Computed values

HSE06 on r2SCAN geometries predicts that a Zn atom (bonded to 4 O; 3.98 Å from the defect) at an O vacancy (charge 0; the missing O was bonded to 4 In; nearest metals In at 1.7 Å, In at 1.9 Å, In at 2.4 Å, In at 2.7 Å and In at 3.6 Å) in In-Ga-Zn oxide (amorphous, 2:1:1 metal atomic ratio) (remark: such values missed their lab check; a learned potential made the glass) has a C_Q(⁶⁷Zn) of 19.5 MHz. LAK on r2SCAN geometries gives a Zn atom (bonded to 4 O; 3.24 Å from the defect) at interstitial H (charge -1; as a hydroxyl; nearest metals Ga at 2.2 Å, Zn at 2.4 Å, In at 2.7 Å, Ga at 2.8 Å and Zn at 2.9 Å) in amorphous InGaZnO4 of low density (5.53 g/cm³) (remark: such values missed their lab check; a learned potential made the glass; metals trap two of the electrons, and in HSE06 such forms are almost never as stable as charge +1; includes a lasting rearrangement of the glass) a C_Q(⁶⁷Zn) of -21.7 MHz. r2SCAN gives a Zn atom (bonded to 4 O; 2.59 Å from the defect) at interstitial H (charge +1; as a hydroxyl; nearest metals Ga at 2.4 Å, Zn at 2.4 Å, Zn at 2.6 Å, Ga at 3.2 Å and Zn at 3.4 Å) in amorphous In-Ga-Zn oxide (In:Ga:Zn = 1:3:6) (remark: such values missed their lab check; a learned potential made the glass; the sign means little, as η is near 1) a C_Q(⁶⁷Zn) of 32.9 MHz and an asymmetry η_Q of the quadrupole coupling tensor of 0.91. HSE06 on r2SCAN geometries gives a Zn atom (bonded to 4 O; 2.67 Å from the defect) at an O vacancy holding two H (charge +2; as one H on metal and a hydroxyl; the missing O was bonded to 1 In, 1 Ga and 2 Zn; nearest metals Zn at 1.8 Å, Zn at 2.0 Å, Ga at 2.2 Å, In at 2.9 Å and Zn at 3.3 Å) in In-Ga-Zn oxide (amorphous, 2:1:2 metal atomic ratio) (remark: such values missed their lab check; a learned potential made the glass) a C_Q(⁶⁷Zn) of -23.0 MHz. HSE06 on r2SCAN geometries gives a Zn atom (neighbours O at 1.85, 1.89 and 1.92 Å; nearest metal Zn at 2.77 Å; 2.44 Å from the defect) at an O vacancy (charge +2; the missing O was bonded to 1 In and 3 Zn; nearest metals Zn at 2.4 Å, Zn at 2.4 Å, Zn at 2.4 Å, In at 2.6 Å and Zn at 3.1 Å) in In-Ga-Zn oxide (amorphous, 1:1:4 metal atomic ratio) (remark: such values missed their lab check; a learned potential made the glass; includes a lasting rearrangement of the glass) a C_Q(⁶⁷Zn) of 55.6 MHz and an asymmetry η_Q of the quadrupole coupling tensor of 0.41. r2SCAN predicts that a Zn atom (with a share of the trapped electrons; neighbours O at 1.94 and 2.01 Å; nearest metal Zn at 2.50 Å; 3.21 Å from the defect) at an O vacancy holding one H (charge -1; as H on metal; the missing O was bonded to 1 Ga and 2 Zn; nearest metals Ga at 1.8 Å, Zn at 2.0 Å, Zn at 2.6 Å, Zn at 3.2 Å and Zn at 3.7 Å) in amorphous In-Ga-Zn oxide (In:Ga:Zn = 1:1:2) (remark: such values missed their lab check; a learned potential made the glass; it may ionize in a larger cell; metals trap two of the electrons, and in HSE06 such forms are almost never as stable as charge +1; includes a lasting rearrangement of the glass) has a C_Q(⁶⁷Zn) of 37.3 MHz and an asymmetry η_Q of the quadrupole coupling tensor of 0.49. r2SCAN gives a Zn atom (bonded to 4 O; 3.70 Å from the defect) at an O vacancy holding one H (charge +1; as H on metal; the missing O was bonded to 2 Ga and 1 Zn; nearest metals Zn at 1.9 Å, Ga at 2.1 Å, Ga at 2.2 Å, Ga at 3.2 Å and Zn at 3.2 Å) in amorphous Ga-Zn mixed oxide with a molar Ga-to-Zn ratio of 1:1 (remark: such values missed their lab check; a learned potential made the glass) a C_Q(⁶⁷Zn) of 22.9 MHz and an asymmetry η_Q of the quadrupole coupling tensor of 0.76. LAK on r2SCAN geometries gives a Zn atom (bonded to 4 O; to 5 O without the defect; 2.62 Å from the defect) at interstitial H (charge -1; as a hydroxyl; nearest metals Zn at 2.5 Å, Zn at 2.6 Å, Zn at 2.7 Å, In at 2.8 Å and Zn at 3.0 Å) in amorphous In-Zn mixed oxide with a molar In-to-Zn ratio of 1:1 (remark: such values missed their lab check; a learned potential made the glass; it may ionize in a larger cell; metals trap two of the electrons, and in HSE06 such forms are almost never as stable as charge +1; includes a lasting rearrangement of the glass) a C_Q(⁶⁷Zn) of 36.3 MHz.